| Compound | Case | Method | Remark | Result |
|---|---|---|---|---|
| gaseous AuCl2 | name: gold dichloride | r2SCAN-D4//ωB97X-D3(BJ) | - | EA_ad 4.04 eV |
| gaseous Ge(Me-amd)2 | name: bis(N,N'-dimethylacetamidinato)germanium | ωB97M-V//ωB97X-D3(BJ) | not checked against measurements; the ion is at best metastable | EA_ad (rearranged anion structure) -0.84 eV; vertical detachment energy of the isomerized anion 0.45 eV |